DFT results

α-cristobalite SiO2(101) with 4.9 single silanols per nm², reaction O-WF5* + GeH4 → O-WHF4* + GeH3F (ligand swap with a co-reactant; following O-H* + WF6 → O-WF5* + HF; the grafted W is bonded to one O of the surface), 1.63 nm² cell by transition-state theory on r2SCAN+rVV10 (remark: not checked against measurements; the products lie above the transition state) => log10 of the rate constant of crossing the barrier in s⁻¹ (from the adsorbed state, 300 °C) -1.1, log10 of the rate constant of crossing the barrier in s⁻¹ (from the adsorbed state, 400 °C) 0.7
single sulfur atom substituted into the rhodium lattice 4.0 Å beneath the (110) face by r2SCAN+rVV10 on rescaled rev-vdW-DF2 geometries (remark: the same calculation in rev-vdW-DF2 missed its lab check on pure metals) => substitution energy (S taken from gaseous H2S minus H2, Rh returned to solid Rh) 0.90 eV, segregation energy (from the like site 5.2 Å deep, negative if this site is favored) -0.03 eV
gas-phase silylation Ti(N(CH3)2)2Cl2 + SiH4 → Ti(N(CH3)2)(SiH3)Cl2 + HN(CH3)2 by ωB97X-D3(BJ) => Ti-Si distance (new bond in the first product) 2.51 Å, Ti-Si Mayer bond order (new bond in the first product) 0.96, Hirshfeld charge on the Ti in the first product 0.37 e, H-N distance (new bond in the second product) 1.01 Å, H-N Mayer bond order (new bond in the second product) 0.98
polar orthorhombic (Pca21) Hf0.25Zr0.75O2 with Ge on 6.25% of the cation sites, stress-free, one quasi-random Zr23Hf7Ge2O64 cell, single domain, axis 1 the long one and 3 along the polarization as counted from fluorite by r2SCAN (remark: not checked against measurements) => piezoelectric constant e33 -1.77 C/m², piezoelectric constant e31 -2.68 C/m², piezoelectric constant e32 -1.92 C/m², piezoelectric constant e15 -0.50 C/m², piezoelectric constant e24 0.98 C/m²
pair of neutral K and Ba atoms in vacuum, most stable electronic state found by scalar-relativistic r2SCAN => energy of the next electron configuration found above the lowest (1.1 Å apart) 0.82 eV, energy of the next electron configuration found above the lowest (1.2 Å apart) 0.17 eV, energy of the next electron configuration found above the lowest (1.3 Å apart) 0.05 eV, energy of the next electron configuration found above the lowest (1.4 Å apart) 0.01 eV, energy of the next electron configuration found above the lowest (1.5 Å apart) 0.32 eV, energy of the next electron configuration found above the lowest (1.6 Å apart) 0.26 eV
one Sr atom on free-standing monolayer h-BN with a four-atom hole (one N and its three neighbours) by r2SCAN+rVV10 (remark: not checked against measurements; leaving the opening costs more) => barrier to pass through the sheet from where it lands 0.00 eV, barrier to pass through the sheet from its deepest site 0.11 eV
gas-phase dissociation Ni(CO)2(NCMe)⁺ → Ni(CO)(NCMe) + CO⁺, NCMe: acetonitrile by ωB97M-V//ωB97X-D3(BJ) (remark: not checked against measurements; the double hybrid and the other functionals disagree) => dissociation energy at 0 K 9.09 eV
gaseous Ru(PMe3)⁻, doublet, anion of: (trimethylphosphine)ruthenium by r2SCAN-D4//ωB97X-D3(BJ) => electronic energy of the quartet relative to the doublet 0.45 eV
gas-phase dissociation Htfac → CF3C(OH)CHC(O)CH2 + H, parent molecule: trifluoroacetylacetone (enol) by B2GP-PLYP-D3(BJ)//ωB97X-D3(BJ) (remark: not checked against measurements) => bond dissociation energy at 0 K 4.02 eV
In-Ga-Zn oxide (amorphous, 1:3:6 metal atomic ratio), O atom (neighbours Ga at 1.90 Å (which has 4 O), Zn at 1.99 Å (4 O), Zn at 2.02 Å (4 O), Zn at 2.10 Å (5 O)), melt-quench model no. 4, without defects, 1 eV smearing, energy calibration from the experimental ZnO peak position by r2SCAN with half a core hole (remark: such values missed their lab check; a learned potential made the glass) => onset of the O K-edge absorption (where the cross-section reaches 0.25 Mb) 532.19 eV, centroid of the O K-edge absorption (over 528 to 548 eV) 539.05 eV, peak energy of the O K-edge absorption (1st of 2 peaks) 535.6 eV, peak energy of the O K-edge absorption (2nd of 2 peaks) 538.2 eV
cobalt monosilicide (CoSi) [P213], C at a vacancy trap on the Co sublattice, 2 Co and 4 Si around C, counting Co vacancy formation relative to pure Co, C chemical potential set by diamond by r2SCAN+rVV10 on rescaled r2SCAN geometries (remark: not checked against measurements) => solution energy (without zero-point energy) 5.01 eV
removal of one fluorine atom from an isolated TeOF2 molecule to leave TeOF by CCSD(T)//ωB97X-D3(BJ) (remark: not checked against measurements) => bond dissociation energy at 0 K 4.21 eV
β-gallium(III) oxide [C2/m], complex of a Ga vacancy and an interstitial H atom (V_Ga–H_i), charge -1, spin 1/2, on the Ga site with 4 O at a mean 1.84 Å, about Cs symmetry, nucleus: Ga with 4 O at 1.82 to 1.86 Å, 4.27 Å from the atom with the most spin by PBEsol on HSE06 geometries (remark: the isotropic part lacks core polarization) => isotropic ⁶⁹Ga hyperfine coupling a -7.65 MHz, axial ⁶⁹Ga hyperfine coupling b (A∥ = a + 2b) 0.46 MHz
diamond cubic silicon [Fd-3m], complex of substitutional Zn and an interstitial Li atom (Zn_Si–Li_i), spin-polarized, total moment 1 μB at charge state 0 and 0 μB at charge state -1 by HISS (remark: such values missed their lab check) => emission width at 0 K (electron capture at charge 0) 0.18 eV
wurtzite GaN doped with 50% In on the cation sites, zero stress, one Ga24In24N48 special quasirandom structure (SQS), single-domain by r2SCAN+rVV10 (remark: not checked against measurements) => piezoelectric constant e33 1.08 C/m², piezoelectric constant e31 -0.54 C/m², piezoelectric constant e15 -0.38 C/m², piezoelectric constant e31,f of a clamped film -0.90 C/m²
the reaction SiF3* → SiF2* + F* on Si-terminated tetragonal MoSi2(112) by r2SCAN+rVV10//rev-vdW-DF2 (remark: the same calculation in rev-vdW-DF2 missed its lab check) => activation barrier from the adsorbed reactant 0.42 eV